First-principles data

At the v2-sregTM level, germanium replacing nitrogen (site 2 of 2) in monoclinic IrN₂ (#14) (1 in 32) shows a computed gap between filled and empty levels of 0.000 eV.